{"compound": "Dy2Au2In", "space_group": "P4/mbm", "method": "r2SCAN", "density of states at the Fermi level [per eV per atom]": 0.62}
{"compound": "Ca2Ir3AlSi4", "space_group": "P-4m2, tetragonal", "method": "r2SCAN", "density of states at the Fermi level [per eV per atom]": 0.49}
{"compound": "Y2IrP", "space_group": "Amm2, orthorhombic", "method": "r2SCAN", "density of states at the Fermi level [per eV per atom]": 0.34}
{"compound": "CsNpCuPo3", "space_group": "Cmcm, orthorhombic", "method": "r2SCAN+rVV10", "density of states at the Fermi level [per eV per atom]": 0.37}
{"compound": "ErPdAs", "space_group": "Pnma, orthorhombic", "method": "r2SCAN", "density of states at the Fermi level [per eV per atom]": 0.015}
{"compound": "Mg2In", "space_group": "Immm, orthorhombic", "method": "r2SCAN", "density of states at the Fermi level [per eV per atom]": 0.32}
{"compound": "La2RhCu3Ge4", "space_group": "P-4m2", "method": "r2SCAN", "density of states at the Fermi level [per eV per atom]": 0.54}
{"compound": "VSbSe", "space_group": "C2/m, monoclinic", "method": "r2SCAN+rVV10", "density of states at the Fermi level [per eV per atom]": 0.38}
{"compound": "La6RhAu2", "space_group": "P21/c, monoclinic", "method": "r2SCAN", "density of states at the Fermi level [per eV per atom]": 0.98}
{"compound": "MgV2Ni9", "space_group": "P4/mmm, tetragonal", "method": "r2SCAN", "density of states at the Fermi level [per eV per atom]": 0.24}
{"compound": "Mo3Re2C", "space_group": "P4132", "method": "r2SCAN", "density of states at the Fermi level [per eV per atom]": 0.80}
{"compound": "Ca2Cu3AuAs4", "space_group": "P-4m2", "method": "r2SCAN", "density of states at the Fermi level [per eV per atom]": 0.32}